180° domain wall on the (100) plane in tetragonal BaTiO3, at -1.5% biaxial strain across the polar axis
functional: HSE06 on r²SCAN+rVV10 geometries
remark: not checked against measurements
wall energy: 19 mJ/m²

amorphous indium zinc oxide with an atomic In:Zn ratio of 5:1, O atom (bonded to 3 In; 2.70 Å from the defect) at an O vacancy (charge 0; the missing O was bonded to 3 In; nearest metals In at 1.9 Å, In at 2.5 Å, In at 2.5 Å, In at 3.1 Å and In at 3.3 Å)
functional: r2SCAN
remark: such values missed their lab check; a learned potential made the glass; it may ionize in a larger cell
quadrupole coupling C_Q of ¹⁷O: 3.97 MHz
field-gradient asymmetry η: 0.52

amorphous HfO2 with 6.7 OH per nm², reaction O-H* + Hf(OtBu)4 → O-Hf(OtBu)3* + tBuOH (Hf(OtBu)4 = tetrakis(tert-butoxo)hafnium) at a full inhibitor layer of (dimethylamino)trimethylsilane (bound by SiMe3(NMe2) + H* → SiC3H9* + C2H7N; 2.5 per nm²), less one molecule per cell,, 1.19 nm² cell, gas at 10 Pa
functional: transition-state theory on HSE06-D3(BJ)//r²SCAN+rVV10
remark: not checked against measurements; one patch of a glass that a learned potential made; with estimated vibrations
log10 of the reverse rate constant in s⁻¹ (250 °C): 12.0
log10 of the reaction probability per collision (250 °C): -12.7

gas-phase reaction SnCl2(NH3) → SnCl2 + NH3
functional: r²SCAN-D4//PBE0-D3(BJ)
remark: not checked against measurements
bond dissociation enthalpy at 298 K: 92.0 kJ/mol